DFT results

crystal, symmetry, case, method, remark, formation energy [eV]
YNiCuSi2, I-4m2, "neutral Si vacancy, 25-atom cell, from the pure elements", r²SCAN, -, 2.86
monoclinic Al2 In1 N6 Sc3, Cm, "neutral In-on-Al antisite (5-fold site), 36-atom supercell, elemental reference states", HSE, doubtful: it includes the strain energy of another functional's geometry, 3.02
orthorhombic La1 Ru2 Y1 Zn1, Imm2, "neutral Y-site vacancy, 30-atom supercell, elemental reference states", GGA-PBEsol, -, 3.33
ScMnGe, P31m, "neutral Sc-on-Mn antisite, 27-atom cell, from the pure elements", r²SCAN, -, -0.21
hexagonal ordered LaCuGe0.5Sn0.5, P-6m2, "neutral Sn-on-Ge antisite, 24-atom supercell, elemental reference states", DFT-LDA, doubtful: it includes the strain energy of another functional's geometry, -0.05
triclinic Sb3 Sc1 Se6, P1, "neutral Sc-on-Sb antisite (site 3 of 3), 30-atom supercell, elemental reference states", SCAN+rVV10, doubtful: it includes the strain energy of another functional's geometry, -4.08
tetragonal Ag1 Hf1 Zn1, I4mm, "neutral H at an interstitial site, 27-atom supercell, elemental reference states", r²SCAN, doubtful: it includes the strain energy of another functional's geometry, -0.24
In5AlP5As, Pm, "neutral In vacancy (site 1 of 5), 24-atom cell, from the pure elements", r2SCAN+D4, -, 3.82
orthorhombic Ag1 Pt5 Zn6, Cmmm, "neutral Pt-site vacancy (site 1 of 3), 36-atom supercell, elemental reference states", GGA-PBEsol, -, 1.81
tetragonal Al1 Nb1 O6 Sr2, I4/m, "neutral O-site vacancy (site 1 of 2), 40-atom supercell, elemental reference states", SevenNet-l3i5 (machine-learned potential), doubtful, 5.47
trigonal ordered In0.875Ga0.125Se, P3m1, "neutral In-on-Se antisite (site 7 of 8), 48-atom supercell, elemental reference states", HSE06+D3(BJ), doubtful: it includes the strain energy of another functional's geometry, 3.55
rhombohedral Al1 As6 In5, R3, "neutral As-site vacancy (site 4 of 4), 48-atom supercell, elemental reference states", r²SCAN, doubtful, 2.97
monoclinic Ba2 S8 Sn3, C2/m, "neutral S-site vacancy (site 1 of 3), 26-atom supercell, elemental reference states", GGA-PBEsol, -, 1.74
hexagonal Mo2 Ru3 W1, P-6m2, "neutral Mo-on-W antisite, 54-atom supercell, elemental reference states", r²SCAN, -, -0.08
cubic Mo2 Nb1 Ti1, Fm-3m, "neutral Ti-on-Nb antisite, 32-atom supercell, elemental reference states", GGA-PBEsol, -, 0.20
rhombohedral Al1 B3 P4, R3m, "neutral B-on-P antisite (site 3 of 4), 32-atom supercell, elemental reference states", GGA-PBEsol, -, 0.64
monoclinic ordered GeS0.4Se0.4Te0.2, Cm, "neutral Ge-site vacancy (site 5 of 5), 30-atom supercell, elemental reference states", PET-MAD-S 1.6 (machine-learned potential), doubtful: it relaxed to a cell whose proportions differ from the given one's by over 8%, -0.24
hexagonal B4 W1, P63/mmc, "neutral H at an interstitial site, W-rich environment, 40 atoms per supercell", SevenNet-0 (machine-learned potential), -, 1.11
orthorhombic Cd1 Cs1 K1 Sn1, Amm2, "neutral native K interstitial, 32-atom supercell, elemental reference states", PET-OMat-S (machine-learned potential), -, 0.72
rhombohedral Ga3 Ge1 Ni4, R3, "neutral Ge-site vacancy, 32-atom supercell, elemental reference states", PET-MAD-S 1.6 (machine-learned potential), -, 1.60
tetragonal As1 Mn1 O1 Zn1, P4/nmm, "neutral As-on-Mn antisite, 32-atom supercell, elemental reference states", r²SCAN, -, 3.27
Ge7Si5, Pm, "neutral Ge vacancy (site 1 of 7), 24-atom cell, Ge-rich", vdW-DF-cx, doubtful: it includes the strain energy of another functional's geometry, 2.54
tetragonal Nb1 O6 Ta2, P42/mnm, "neutral Nb-site vacancy, 36-atom supercell, elemental reference states", PET-OMat-S (machine-learned potential), -, 0.21
Fe4Pt5Ni4, P-1, "neutral Ni-on-Pt antisite (next to 4 Fe and 8 Pt), 26-atom cell, from the pure elements", mBEEF, doubtful: it includes the strain energy of another functional's geometry, 0.22
hexagonal Bi1 P2 Sc3, P63/mmc, "neutral Sc-on-Bi antisite, 36-atom supercell, elemental reference states", MACE-MPA-0 (machine-learned potential), -, 2.14
tetragonal Rh12 Sc1 Zr3, P4/mmm, "neutral Rh-site vacancy (site 1 of 5), 32-atom supercell, elemental reference states", r2SCAN+D3(BJ), -, 2.36
AgCu2SbTe4, I-42m, "neutral Sb vacancy, 40-atom cell, from the pure elements", r2SCAN+SOC, doubtful: it includes the strain energy of another functional's geometry, 1.66
Al5N4As, Cm, "neutral N vacancy (site 1 of 2), 30-atom cell, from the pure elements", GGA-PBEsol, -, 4.07
monoclinic Ba2 Ca1 Te4 Y1, P2/m, "neutral Ca-on-Y antisite, 32-atom supercell, elemental reference states", GGA-PBEsol, -, -0.49
monoclinic ordered K1.5Na0.5ZnSn, Pm, "neutral K-site vacancy (site 3 of 3), 32-atom supercell, elemental reference states", SevenNet-0 (machine-learned potential), -, 0.74
cubic Mn4 Mo1 V1, F-43m, "neutral vanadium-site vacancy, 24-atom supercell, elemental reference states", GGA-PBEsol, -, 3.60
trigonal C3 Mo1 Si1 Ti1, P3m1, "neutral C-on-Si antisite (site 1 of 2), 48-atom supercell, elemental reference states", GGA-PBEsol, -, 4.84